First-principles data

Crystal, Space group, Method, Result
Y4ZnAs4O, P-43m, DFT (PBEsol), density 5.697 g/cm³; mean distance to the nearest neighbour 2.319 Å; lattice constant a 5.988 Å; mean distance from the As site to its first shell of neighbours 2.394 Å
scandium gold fluoride ScAuF4, "R-3m, rhombohedral", DFT (PBE), density 6.270 g/cm³; mean distance to the nearest neighbour 2.183 Å; lattice constant a 3.767 Å; lattice constant c 20.56 Å; mean distance from the Au site to its 8 nearest neighbours 2.685 Å